Simulation summary

Compound & System & Theory & Remark & Result \\
\hline
amorphous phase of In-Ga-Zn-O with 1:4:1 cation stoichiometry & O atom (bonded to 1 In, 1 Ga and 1 Zn; 3.39 Å from the defect) at an O vacancy holding one H (charge +1; as H on metal; the missing O was bonded to 3 Ga; nearest metals Ga at 1.8 Å, Ga at 2.0 Å, Ga at 2.5 Å, Ga at 3.4 Å and In at 3.6 Å) & HSE06 on r2SCAN geometries & such values missed their lab check; a learned potential made the glass & quadrupole coupling C_Q of ¹⁷O 5.53 MHz \\
amorphous In-Ga-Zn oxide (In:Ga:Zn = 2:3:1) & O atom (bonded to 1 In and 2 Ga at 1.86 to 2.08 Å), defect-free, quenched sample 6 & r2SCAN meta-GGA & such values missed their lab check; a learned potential made the glass & quadrupole coupling C_Q of ¹⁷O 5.42 MHz; field-gradient asymmetry η 0.36 \\